DFT results

VV⁰ in 3C-SiC with side C at (+2, +2, +2)% strain
functional: our DFT code (r2SCAN)
photon energy of the ZPL: 1.197 eV
S (Huang-Rhys factor): 1.19
Stark-shift dipole moment in the z direction: -2.97 D

hBN with C on B(0,0) B(1,1) B(2,1) N(0,0) N(1,0) N(2,0) at (+2, 0)% strain
functional: our DFT code (HSE06)
photon energy of the ZPL: 2.763 eV
S (Huang-Rhys factor): 1.69
change in permanent dipole moment Δμ: 1.06 D
E_triplet − EGS: 2.14 eV

OV⁰ in 3C-SiC with back C+C+C
functional: VASP (PBE, k-mesh)
photon energy of the ZPL: 0.8064 eV
S (Huang-Rhys factor): 15.40
inverse radiative decay rate: 809 ns